Computed values

crystal, space group, case, theory, result
Cr1 Ga1 Ir1 Mn1, "F4̄3m, no. 216", Ir-193 Mossbauer data, DFT (r2SCAN), isomer shift against Ir metal (Ir) 0.01 mm/s; quadrupole splitting (Ir) 0.00 mm/s
Ca2 Ir1 N2 Rh1, "Pmmm, no. 47", Ir-193 Mossbauer data, DFT (r2SCAN), isomer shift against Ir metal (Ir) 1.64 mm/s
Ir1 Si2, "Fm3̄m, no. 225", Ir-193 Mossbauer data, DFT (r2SCAN), isomer shift against Ir metal (Ir) 1.21 mm/s; quadrupole splitting (Ir) 0.00 mm/s
Ge2 Ir1 Rh1 Zr2, "Pmc2₁, no. 26", Ir-193 Mossbauer data, DFT (r2SCAN), isomer shift against Ir metal (Ir) -0.09 mm/s